First-principles data

DFT (r2SCAN) gives a free-standing (101) slab, 0.75 nm thick, of Al₂Cu (space group No. 140) (12-atomic-layer slab, Al-terminated on both sides, unrelaxed spacing of 0.34 Å to the subsurface Cu layer, ordered N adlayer (4.3 atoms/nm²) on the top surface, T = 300 K, transport along [11̄1̄], projected onto atomic spheres) (remark: partly reconstructed from the ideal cut) a share of the ballistic conductance (layer 12 from the top, Al) of 6.3 %.
DFT (r2SCAN) gives a free-standing (101) slab, 1.19 nm thick, of MoSi₂ (space group No. 139) (12-atomic-layer slab, Si-terminated on both sides, unrelaxed spacing of 0.99 Å to the subsurface Mo layer, ordered Cl adlayer (7.4 atoms/nm²) on the top surface, T = 300 K, transport along [010], projected onto atomic spheres) (remark: the adsorbed atoms are so close that they probably repel and overlap) a share of the ballistic conductance (layer 12 from the top, Si) of 8.6 %.
DFT (r2SCAN) gives a free-standing (111) slab, 1.12 nm thick, of AlRu (space group No. 221) (13 atomic layers, Al-terminated on both sides, ordered F adlayer of 6.5 atoms/nm² on the top surface, T = 300 K, transport along [101̄], projected onto atomic spheres) a share of the ballistic conductance (layer 12 from the top, Ru) of 16.8 % and a share of the ballistic conductance (layer 13 from the top, Al) of 1.9 %.
DFT (PBEsol) predicts that a free-standing (112̄0) slab, 1.1 nm thick, of Co (space group No. 194) (9-layer slab at 300 K, current in the [0001] direction, from site projections within atomic spheres) (remark: a lower magnetic state may have been missed) has a share of the ballistic conductance (layer 1 from the top) of 10.2 %, a share of the ballistic conductance (layer 2 from the top) of 10.2 %, a share of the ballistic conductance (layer 3 from the top) of 11.9 %, a share of the ballistic conductance (layer 4 from the top) of 11.7 % and a share of the ballistic conductance (layer 5 from the top) of 11.9 %.
DFT (r2SCAN) predicts that a free-standing 1.05 nm diameter [10-10] nanowire of Re (space group P63/mmc) (28 atoms per repeat, 300 K, current along the wire, by projection on atomic spheres) (remark: magnetic here, unlike the bulk, perhaps spuriously; functionals differ widely on its moments) has a share of the ballistic conductance (on the undercoordinated atoms) of 77.0 %.
DFT (r2SCAN) gives a free-standing (001) slab, 1.75 nm thick, of Ni₂Si (space group No. 62) (30-atomic-layer slab, Ni-terminated on both sides, unrelaxed spacing of 0.64 Å to the subsurface Si layer, T = 300 K, transport along [010], projected onto atomic spheres) a share of the ballistic conductance (layer 13 from the top, Ni) of 4.7 %, a share of the ballistic conductance (layer 14 from the top, Si) of 0.7 % and a share of the ballistic conductance (layer 15 from the top, Ni) of 4.5 %.
DFT (r2SCAN) predicts that a freestanding nanowire (growth direction [110], diameter 1.67 nm) of Rh (space group No. 225) (longitudinal transport at 300 K, 43 atoms per period, from projections onto atom-centered spheres) (remark: magnetic here, unlike the bulk, perhaps spuriously; functionals differ widely on its moments) has a share of the ballistic conductance (on the undercoordinated atoms) of 49.0 %.
DFT (r2SCAN) gives a freestanding nanowire (growth direction [100], diameter 1.5 nm) of Al₃Os₂ (space group No. 139) (40 atoms per unit cell, composition Al₂₄Os₁₆, T = 300 K, transport along the wire axis, projected onto atomic spheres) (remark: magnetic here, unlike the bulk, perhaps spuriously; functionals differ widely on its moments; its moments gain little, and may vanish with more k-points) a share of the ballistic conductance (on the undercoordinated atoms) of 81.0 %.
DFT (r2SCAN) gives a free-standing (110) slab, 1.83 nm thick, of AlTi (space group No. 123) (indices of the four-atom cell, 13 atomic layers, Al-terminated on both faces, 300 K, current along [11̄0], projected onto atomic spheres) (remark: magnetic here, unlike the bulk, perhaps spuriously; functionals differ widely on its moments) a share of the ballistic conductance (layer 13 from the top, Al) of 1.6 %.
DFT (r2SCAN) gives a free-standing 1.28 nm thick (0001) film of WC (space group P-6m2) (9 atomic layers, both faces W-terminated, with 6.8 F atoms/nm² adsorbed in an ordered layer on the top face, 300 K, current along [11-20], by projection on atomic spheres) a share of the ballistic conductance (layer 6 from the top, C) of 0.4 %, a share of the ballistic conductance (layer 7 from the top, W) of 11.2 %, a share of the ballistic conductance (layer 8 from the top, C) of 3.1 % and a share of the ballistic conductance (layer 9 from the top, W) of 30.5 %.
DFT (r2SCAN) gives a free-standing (101̄0) slab, 1.2 nm thick, of TaSi₂ (space group No. 180) (17-layer slab, Si-terminated on both sides, outermost Si–Si interlayer spacing 0.66 Å before relaxation, transport along [12̄10] at 300 K, projected onto atomic spheres) a share of the ballistic conductance (layer 7 from the top, Si) of 1.6 %, a share of the ballistic conductance (layer 8 from the top, Si) of 1.2 %, a share of the ballistic conductance (layer 9 from the top, Ta) of 14.2 %, a share of the ballistic conductance (layer 10 from the top, Si) of 1.0 %, a share of the ballistic conductance (layer 11 from the top, Si) of 1.8 % and a share of the ballistic conductance (layer 12 from the top, Ta) of 10.1 %.
DFT (r2SCAN) gives a free-standing (100) slab, 3.07 nm thick, of CoSi (space group No. 198) (56-atomic-layer slab, both surfaces Co/Si-terminated and cut 1.32 Å above the next Co/Si layer, T = 300 K, transport along the lower-conductance in-plane <100> direction, projected onto atomic spheres) (remark: magnetic here, unlike the bulk, perhaps spuriously; functionals differ widely on its moments) a share of the ballistic conductance (layer 43 from the top, Co) of 4.3 %, a share of the ballistic conductance (layer 44 from the top, Si) of 0.2 %, a share of the ballistic conductance (layer 45 from the top, Si) of 0.4 %, a share of the ballistic conductance (layer 46 from the top, Co) of 5.6 %, a share of the ballistic conductance (layer 47 from the top, Co) of 7.4 % and a share of the ballistic conductance (layer 48 from the top, Si) of 0.4 %.
DFT (r2SCAN) predicts that a free-standing 1.3 nm thick (0001) film of TaN (space group P-6m2) (9 atomic layers, both faces Ta-terminated, with 6.7 Cl atoms/nm² adsorbed in an ordered layer on the top face, 300 K, current along [11-20], by projection on atomic spheres) (remark: a slightly lower magnetic state may exist; the adsorbed atoms are so close that they probably repel and overlap) has a share of the ballistic conductance (layer 6 from the top, N) of 0.2 %, a share of the ballistic conductance (layer 7 from the top, Ta) of 7.3 %, a share of the ballistic conductance (layer 8 from the top, N) of 3.4 % and a share of the ballistic conductance (layer 9 from the top, Ta) of 76.8 %.
DFT (r2SCAN) predicts that a free-standing 0.62 nm diameter [10-10] nanowire of Ta2N (space group P-3m1) (12 atoms per repeat, as Ta8N4, 300 K, current along the wire, by projection on atomic spheres) (remark: magnetic here, unlike the bulk, perhaps spuriously; another spin state competes) has a share of the ballistic conductance (on the undercoordinated atoms) of 50.0 %.
DFT (r2SCAN) gives a free-standing 3.09 nm thick (010) film of TiSi2 (space group Fddd) (with a the shortest axis and c the longest, 45 atomic layers, both faces Si-terminated and cut 0.72 Å above the next Ti layer, 300 K, current along [100], by projection on atomic spheres) a share of the ballistic conductance (layer 37 from the top, Si) of 0.5 %, a share of the ballistic conductance (layer 38 from the top, Ti) of 5.1 %, a share of the ballistic conductance (layer 39 from the top, Si) of 0.8 %, a share of the ballistic conductance (layer 40 from the top, Si) of 0.6 %, a share of the ballistic conductance (layer 41 from the top, Ti) of 5.5 % and a share of the ballistic conductance (layer 42 from the top, Si) of 0.6 %.
DFT (r2SCAN) predicts that a free-standing (110) slab, 2.9 nm thick, of Mo (space group No. 229) (13-atomic-layer slab, ordered F adsorption on the top side at 7.1 × 10¹⁴ atoms/cm², conduction along [11̄1̄] at 300 K, site-projected within atomic spheres) has a share of the ballistic conductance (layer 12 from the top) of 6.6 % and a share of the ballistic conductance (layer 13 from the top) of 12.9 %.
DFT (r2SCAN) predicts that a free-standing 1.74 nm thick (110) film of TaC (space group Fm-3m) (11 atomic layers, 300 K, current along [1-10], by projection on atomic spheres) has a share of the ballistic conductance (layer 1 from the top, Ta/C) of 15.0 %, a share of the ballistic conductance (layer 2 from the top, Ta/C) of 7.2 %, a share of the ballistic conductance (layer 3 from the top, Ta/C) of 7.0 %, a share of the ballistic conductance (layer 4 from the top, Ta/C) of 9.3 %, a share of the ballistic conductance (layer 5 from the top, Ta/C) of 8.0 % and a share of the ballistic conductance (layer 6 from the top, Ta/C) of 6.8 %.
DFT (r2SCAN) predicts that a free-standing 2 nm diameter [110] nanowire of WSi2 (space group I4/mmm) (106 atoms per repeat, as W36Si70, 300 K, current along the wire, by projection on atomic spheres) has a share of the ballistic conductance (on the undercoordinated atoms) of 67.0 %.
DFT (r2SCAN) gives a free-standing 2.93 nm thick (001) film of TaAs (space group I41md) (20 atomic layers, unlike faces with the top one Ta-terminated, 300 K, current along the less conductive in-plane <100> axis, by projection on atomic spheres) (remark: magnetic here, unlike the bulk, perhaps spuriously) a share of the ballistic conductance (layer 13 from the top, Ta) of 4.6 %, a share of the ballistic conductance (layer 14 from the top, As) of 1.2 %, a share of the ballistic conductance (layer 15 from the top, Ta) of 6.7 %, a share of the ballistic conductance (layer 16 from the top, As) of 1.1 %, a share of the ballistic conductance (layer 17 from the top, Ta) of 6.3 % and a share of the ballistic conductance (layer 18 from the top, As) of 1.8 %.
DFT (r2SCAN) predicts that a free-standing 0.8 nm diameter [110] nanowire of HfN (space group Fm-3m) (14 atoms per repeat, as Hf7N7, 300 K, current along the wire, by projection on atomic spheres) (remark: magnetic here, unlike the bulk, perhaps spuriously; another spin state competes; gapped, so only thermal carriers conduct and the value is very unsure) has a share of the ballistic conductance (on the undercoordinated atoms) of 79.0 %.
DFT (r2SCAN) predicts that a free-standing (101) slab, 1.13 nm thick, of W₂N (space group No. 141) (18 layers of atoms, both sides ending in W and cut 0.94 Å out from the next N/W plane, temperature 300 K, conduction along [010], states projected on spheres around the atoms) (remark: magnetic here, unlike the bulk, perhaps spuriously; functionals differ widely on its moments) has a share of the ballistic conductance (layer 7 from the top, W) of 8.0 %, a share of the ballistic conductance (layer 8 from the top, W) of 6.6 % and a share of the ballistic conductance (layer 9 from the top, N) of 1.6 %.